PET-OMat-S (machine-learned potential) run on InGa3VSb5 in R3m finished: lowest optical phonon frequency at Γ (imaginary shown as negative) = 23.63 cm-1
HISS+SOC run on ZnCd₅Te₆ in No. 157 (remark: doubtful: it includes the strain energy of another functional's geometry) finished: ΔH_mix relative to ZnTe (P63mc) and CdTe (P63mc) = 3.761 meV atom⁻¹
r2SCAN+D3(BJ) run on Sr₂SbSnBi in No. 11 (remark: doubtful: it includes the strain energy of another functional's geometry) finished: ΔEf = -0.76 eV per atom
PBEsol+DMFT run on Nb₂VCN₂ in No. 38 finished: largest persistent d-electron local moment in the paramagnet = 0.189 μB, largest instantaneous d-shell moment m_inst = 1.707 μB, quasiparticle mass enhancement = 1.192
LDA run on TaNb₃Se₂ in No. 99, ε_biax = +3% in the (001) plane finished: electronic DOS in a window of about ±0.2 eV centered on the Fermi energy = 0.516 states/eV per atom, energy difference ΔE with respect to the unstrained lattice = 34.89 meV atom⁻¹, average in-plane normal stress (+ tensile, − compressive) = 9.809 GPa
LDA run on CrGe₂ in No. 139 finished: ΔEf = 0.03 eV per atom
r2SCAN run on AgSO4 in P-1 finished: mean atomic volume = 13.7 Å^3/atom
MACE-MPA-0 (machine-learned potential) run on Hf₂Au₃Rh in No. 99 finished: mean atomic volume = 18.1 Å^3/atom
r2SCAN run on ScNbO₄ (scandium niobate) in No. 12 (remark: without LO-TO splitting) finished: top zone-centre optical mode = 869 cm-1
PBEsol run on Cd₃MgSeTe₃ in No. 160 finished: hole conductivity effective mass (directional harmonic mean) = 0.176 m₀, G_VRH = 13.76 GPa, Young's modulus E in the Hill approximation = 37.22 GPa, elastic modulus C11 = 64.12 GPa, elastic modulus C12 = 32.56 GPa
r2SCAN run on Zr₃FeRh₂ in No. 123 finished: total magnetic moment per atom = 0.20 Bohr magnetons per atom
vdW-DF-cx run on Mg₂SeTe in No. 122 (remark: doubtful: it includes the strain energy of another functional's geometry) finished: ΔEf = -1.04 eV per atom